First-principles data

RPBE//rev-vdW-DF2 predicts that RuF2 on Ru(0001) (remark: the same calculation in rev-vdW-DF2 missed its lab check) has an E_f [reference phases: Ru(s), HF(g), H2(g)] of 0.59 eV.
r2SCAN predicts that a-InGaZnO (In:Ga:Zn = 2:1:2) with one O atom replaced by N (O site with Ga, Zn and In neighbors at 1.80, 1.96 and 2.10 Å in the pristine host, Fermi level at the CBM, relative to ½N2 and ½O2) (remark: a learned potential made the glass; not checked against measurements, and a related check on crystals missed; a single hole may be bound too weakly; one site in one model) has an E^f (q = 0) of 4.62 eV.